When C14H17ClO3S [P21] is calculated with r²SCAN+rVV10 shifted to the HSE06 gap, the E_onset (direct absorption, α = 1/μm) is 4.96 eV, the theoretical blueshift of the absorption onset from the bandgap is 0.07 eV, the E_onset (direct absorption, α = 10/μm) is 5.66 eV, the direct absorption coefficient at 589 nm is 0.00 per μm and the ideal PCE at 0.5 μm absorber thickness (direct transitions only) is 0.0 %.
We ran DFT (r2SCAN) on AmCu3SrBaO7 [Pmm2] and found that its magnitude of the Am spin magnetic moment with spin-orbit coupling is 4.90 Bohr magnetons.
When Bi2Pd8As [P4/mmm] is calculated with DFT (r2SCAN), the absorption cross section per particle volume (C_abs/V) for a small sphere immersed in water, 400 to 700 nm is 15 μm²/μm³ and the absorption cross section per particle volume (C_abs/V) for a small sphere immersed in water, 700 to 1350 nm is 4.0 μm²/μm³.
We ran r²SCAN+U on NiIrO4 [Cmmm] and found that its stiffness coefficient c11 is 428 GPa, its stiffness coefficient c12 is 50.1 GPa, its stiffness coefficient c13 is 111 GPa, its stiffness coefficient c22 is 295 GPa, its stiffness coefficient c23 is 141 GPa and its stiffness coefficient c33 is 442 GPa.
When V2Ba2OSe2F2 [I4/mmm] is calculated with DFT (r2SCAN), the stiffness coefficient c11 is 163 GPa, the stiffness coefficient c12 is 40.2 GPa, the stiffness coefficient c13 is 46.5 GPa, the stiffness coefficient c33 is 82.0 GPa, the stiffness coefficient c44 is 46.8 GPa and the stiffness coefficient c66 is 42.3 GPa.
We ran DFT (r2SCAN) on FeBaAsO [P4/nmm] and found that its real dielectric function ε1(633 nm) is 3.1 and its imaginary relative permittivity (2nk) at 633 nm is 4.2.
We ran DFT (r2SCAN) on Zn2AuIr [I4/mmm] and found that its DOS at the Fermi level is 0.25 per eV per atom.
We ran DFT (r2SCAN) on YRuIn2 [Cmcm] and found that its Vzz(Y) is 8.58 ×10²¹ V/m², its asymmetry parameter of the electric field gradient at Y is 0.94, its Vzz(Ru) is -7.10 ×10²¹ V/m², its asymmetry parameter of the electric field gradient at Ru is 0.54, its magnitude of the Ru quadrupole coupling constant is 79.0 MHz and its highest-frequency Ru NQR line is 22.5 MHz.
When Ni2ThGe2 [I4/mmm] is calculated with DFT (r2SCAN), the electron occupation of the 4s subshell per germanium atom is 1.3, the centre of gravity of the occupied Ge 4s states with respect to the Fermi energy is -9.25 eV, the electron occupation of the 4p subshell per germanium atom is 3.0 and the centre of gravity of the occupied Ge 4p states with respect to the Fermi energy is -3.47 eV.
We ran DFT (r2SCAN) on Sn4Rh5Ca2 [Fmmm] and found that its CIE 1976 lightness is 77, its color coordinate a* is 2, its CIELAB b* is 7 and its CIELAB chroma C* is 7.
When V4BC2 [Cmcm] is calculated with DFT (r2SCAN), the product of resistivity and electron mean free path along the least favourable axis is 21.5 ×10⁻¹⁶ Ω m².
When B11 TiAu [P4/nmm] is calculated with DFT (r2SCAN), the Im ε_inter at ħω = 0.5 eV is 7.0, the Im ε_inter at ħω = 0.75 eV is 35, the Im ε_inter at ħω = 1 eV is 33, the Im ε_inter at ħω = 1.25 eV is 27, the Im ε_inter at ħω = 1.5 eV is 31 and the Im ε_inter at ħω = 2 eV is 27.
When RuMn [Pm-3m] is calculated with DFT (r2SCAN), the Mn magnetic moment is 3.41 Bohr magnetons and the Ru magnetic moment is -0.26 Bohr magnetons.
We ran DFT (r2SCAN) on Mg2Zr2Pd3 [R3m] and found that its compression modulus is 110 GPa.
When Sc6SiTe3Se2 [C2/m] is calculated with DFT (r2SCAN), the DOS at the Fermi level is 0.52 per eV per atom.
When Ga4CoSm [Cmcm] is calculated with DFT (r2SCAN), the real dielectric function ε1(633 nm) is 3.3 and the imaginary relative permittivity (2nk) at 633 nm is 24.